Calculated properties

At the r²SCAN level, intermetallic Y₂Os (space group Pnma, No. 62) shows a bulk elastic modulus of 86 GPa.
According to r²SCAN, Sc3Au2Hg3 (space group P-62m) has a formation energy of -0.59 eV per atom.